DFT results

| Formula | Space group | System | Method | Result |
|---|---|---|---|---|
| CdCu2P8 | P21/c | temperature: 300, carriers: holes, doping: 19 | r2SCAN | p-type power factor anisotropy at room temperature (AMSET, best-axis peak over worst-axis value at the same doping) 1.9; maximum p-type thermoelectric figure of merit at room temperature (assumed κL) 0.36; hole deformation potential Ξh 1.8 eV; optical dielectric constant (AMSET input) 13.1 |
| rock-salt yttrium(III) nitride | Fm-3m | temperature: 300, carriers: holes, doping: 19 | r2SCAN | p-type power factor anisotropy at room temperature (AMSET, best-axis peak over worst-axis value at the same doping) 1.0; maximum p-type thermoelectric figure of merit at room temperature (assumed κL) 0.29; hole deformation potential Ξh 3.6 eV; optical dielectric constant (AMSET input) 9.6; static dielectric constant εs (AMSET input) 79.1; effective polar optical phonon energy 68 meV |